According to WC, carbon substituting for sulfur (4-fold site) in Nb3S4 (space group No. 176) (doped with 12.5% carbon) has a density of states within about 0.4 eV of the Fermi level of 0.429 states/eV per atom.